Simulation summary

Q: What does DFT-PBE give for monoclinic Sr₂CP₂Cl₂ in C2/m, No. 12?
A: The vt (polycrystal) is 1.782 km/s and the Debye temperature from elastic constants is 197.9 K.

Task: estimate the GFN1-xTB (tight binding) result for zinc-blende SiGe in F-43m (+2.4% biaxial strain in the (110) plane).
Answer: wavenumber of the lowest-lying optical phonon at the Brillouin zone centre (negative if imaginary) 299.7 cm⁻¹

Q: What does WC give for trigonal HfZr₂N₃ in P3̄m1, No. 164 (remark: doubtful: it includes the strain energy of another functional's geometry)?
A: The formation energy from the elements is -1.9 eV atom⁻¹.

Q: What does PET-OMAD-S (machine-learned potential) give for tetragonal AgY₂Ge₂ in P4/mbm, No. 127?
A: The V/N is 21 A^3/atom.

Q: What does DFT-r2SCAN give for rhombohedral WNbCSi in R3m, No. 160 (+3.6% biaxial strain parallel to (0001))?
A: The strain along the (0001) plane normal is -4.436 %.

Q: What does DFT-r2SCAN give for rhodochrosite (MnCO₃) (-0.5% biaxial strain parallel to (101̄0))?
A: The lattice constant c is 15.44 Å, the crystal density is 3.760 g/cc, the average nearest-neighbour interatomic distance is 1.468 Å, the shortest C–neighbor distance in the first coordination shell is 1.291 Å, the longest center-to-vertex distance in the C coordination polyhedron is 1.291 Å and the strain along the (101̄0) plane normal is 0.427 %.
In experiments on unstrained MnCO3 (rhodochrosite, R-3c), a = 4.777, c = 15.66 Å (synthetic) and the density is 3.7 g/cm³ (at STP).

Q: What does HSE06@PBE give for orthorhombic ordered Hf₀.₅Zr₀.₅O₂ in Cmmm, No. 65 (+2.25% shear, axes [100] and [010])?
A: The calculated band-gap energy is 5.5 eV.

Q: What does DFT-PBE give for rhombohedral MnCoSn₂O₆ in R3, No. 146 (+3% biaxial strain parallel to (0001)) (remark: not the ground state)?
A: The magnetization M is 0.8 μB per atom.

Q: What does optB88-vdW give for HfTi2N3 in P-3m1 (-0.8% biaxial strain in the (11-20) plane)?
A: The calculated band-gap energy is 0.0 eV.

Q: What does DFT-PBE give for chalcopyrite CuGaTe2 in I-42d (on the lattice of CuAlTe2)?
A: The average nearest-neighbour interatomic distance is 2.615 Å and the average distance from the Ga site to its 4 nearest neighbors is 2.680 Å.

Q: What does B3LYP give for CdZnO2 in Pmc21 (+2% uniaxial strain along [001])?
A: The calculated min. direct gap is 1.880 eV.

Q: What does revPBE give for monoclinic NbTi₃O₈ in P2/m, No. 10?
A: The formation energy from the elements is -2.8 eV atom⁻¹.

Q: What does DFT-PBE give for a two-dimensional (2D) nanosheet of GeSc₂Te₄?
A: The WF is 4.9 eV.

Q: What does PBE+D3(BJ) give for trigonal WMoS₂Se₂ in P3m1, No. 156 (external pressure of 1 GPa)?
A: The average electron effective mass is 0.52 m₀.

Task: estimate the DFT (LDA) result for monoclinic In₆Se₇ in P2₁/m, No. 11 (remark: doubtful: it includes the strain energy of another functional's geometry).
Answer: formation energy from the elements -0.5 eV atom⁻¹

Task: estimate the HSE06@PBE result for PbMgS2 in R3m (at 2 GPa).
Answer: calculated min. direct gap 2.271 eV